First-principles data

We ran r2SCAN on CrC (space group P63/mmc) (remark: doubtful: two programs disagree under PBEsol) and found that its optical extinction coefficient at a wavelength of 589 nm is 3.156.
We ran r2SCAN on ordered Cr4In0.5Ga0.5 (space group P4/m, tetragonal) (SL with (m, n) = (1, 1)) (remark: not the ground state; doubtful: two programs disagree under PBEsol) and found that its optical extinction coefficient at a wavelength of 589 nm is 3.868.
When TaCo4Cu (space group F-43m, cubic) is calculated with PBEsol (remark: doubtful: two programs disagree under PBEsol), the optical extinction coefficient at a wavelength of 589 nm is 3.715 and the optical extinction coefficient at a wavelength of 193 nm is 2.466.
When TaMnO2F4 (space group P4/mmm) (1 + 1 superlattice) is calculated with PBEsol (remark: doubtful: two programs disagree under PBEsol), the optical extinction coefficient at a wavelength of 589 nm is 0.253.
We ran r2SCAN on W3Sn (space group Pm-3n, cubic) (remark: doubtful: two programs disagree under PBEsol) and found that its optical extinction coefficient at a wavelength of 589 nm is 3.087.
When ZrTa2N (space group P4/nmm, tetragonal) is calculated with r2SCAN (remark: doubtful: two programs disagree under PBEsol), the optical extinction coefficient at a wavelength of 589 nm is 3.008.
We ran r2SCAN on IrCoSi (space group P4/nmm, tetragonal) (remark: doubtful: two programs disagree under PBEsol) and found that its optical extinction coefficient at a wavelength of 589 nm is 2.689.
We ran PBEsol on HfWSi (space group Pnma) (remark: doubtful: two programs disagree under PBEsol) and found that its optical extinction coefficient at a wavelength of 589 nm is 2.642 and its optical extinction coefficient at a wavelength of 193 nm is 2.062.
We ran PBEsol on BaAu2AlGa (space group Pmm2, orthorhombic) (SL with (m, n) = (1, 1)) (remark: doubtful) and found that its optical extinction coefficient at a wavelength of 589 nm is 4.163.
We ran PBEsol on VNiGe (space group P-6m2, hexagonal) (remark: doubtful: two programs disagree under PBEsol) and found that its optical extinction coefficient at a wavelength of 589 nm is 2.311.